Calculated properties

Compound; Symmetry; Theory; Poisson's ratio (Hill average); Vickers hardness (empirical estimate) [GPa]; Longitudinal speed of sound in a polycrystal [km/s]; Transverse speed of sound in a polycrystal [km/s]; Elastic Debye temperature [K]
zinc-blende SiGe; F4̄3m; DFT (PBEsol); 0.220; 8.498; 6.339; 3.799; 450.4